1. α-cristobalite SiO2(101) slab with single (Q3) silanols at a coverage of 4.9 nm⁻², C atom (bonded to 3 H and C; one of 2 alike) of intact adsorbed GaMe2(OiPr), coverage 0.61 × 10¹⁴ cm⁻²: HSE06 ΔSCF on r2SCAN+rVV10 geometries (remark: not checked against measurements) core-level C 1s binding-energy shift (relative to C bonded to 3 H and C in gaseous GaMe2(OiPr), a mean over 2 such atoms) -0.09 eV
2. fluorinated monoclinic HfO2(-111), with 18.3 F per nm², C atom (bonded to 3 H and C; C-C 1.51 Å; one of 3 alike) of intact adsorbed Si(OEt)4, coverage 0.76 per nm²: PBEsol ΔSCF on r2SCAN+rVV10 geometries (remark: not checked against measurements; the surface is metastable, as it has a lower form; a bond of the surface opens) C 1s CLS referenced to C bonded to 3 H and C in the free Si(OEt)4 molecule 1.44 eV